Computed values

| crystal | system | theory | remark | activation free energy at 25 °C (largest rise from the reactants or any earlier minimum) [kJ/mol] | common logarithm of the transition-state theory (TST) rate per bond per second in 1 molar etchant at 25 °C |
|---|---|---|---|---|---|
| Si–Si bond scission by HF2⁻ in water for the silicon model cluster SiH2(OH)–SiH2OH | explicit solvation by 3 further H2O, 1 mol dm⁻³ etchant, by an associative mechanism | DLPNO-CCSD(T)/CBS//B3LYP-D4 plus ωB97M-V/SMD solvation | this method missed its lab check | 79.9 | -1.2 |